First-principles data

compound & symmetry & functional & remark & result & measured \\
\hline
FeOF & #31 & DFT (PBE) & - & largest atomic moment 3.35 μB; magnetisation 0.00 T; lead of parallel spins over the best other order -524 meV per magnetic atom & FeOF (tetragonal, P42/mnm): ordered moment = 4.8 μB (for Fe, neutron diffraction) \\
MnP & #194 & r2SCAN meta-GGA & - & density 5.06 g/cm³; energy above competing phases -53 meV/atom; cohesive energy 3.86 eV/atom; states at Fermi level 0.52 per eV per atom & MnP (Pnma): density = 5.776 g/cm³ (X-ray) \\
LiIr2Al & #225 & r2SCAN meta-GGA & - & bulk modulus 205 GPa & - \\
As3S6I & #2 & the Bethe-Salpeter equation (on r²SCAN's bands) & - & binding energy of the lowest singlet exciton by the Bethe-Salpeter equation 0.642 eV; height of the first bright exciton above the lowest singlet 67 meV; total oscillator strength of the first bright exciton 0.13 per nm³; best-polarised oscillator strength of the first bright exciton 0.4 per nm³; height of the lowest singlet exciton above the lowest triplet 422.9 meV & - \\
Sr7NbSi2N9 & P21/m & the Wannier-Mott model (on r²SCAN's masses and permittivity) & by the Wannier-Mott model & theoretical binding energy of the exciton that the optical gap counts 0.20 eV & - \\
La2NBr3 & #72 & r2SCAN meta-GGA & - & volume 27.7 Å³ per atom & - \\
AcTeBr & #62 & HSE06 hybrid DFT & - & theoretical least direct gap 1.72 eV & - \\
Ce3Tl5 & #63 & r2SCAN meta-GGA & - & largest atomic moment 1.08 μB; magnetisation 0.05 T; size of the spin polarisation at Fermi level 6 %; lead of parallel spins over the best other order -9 meV per magnetic atom & - \\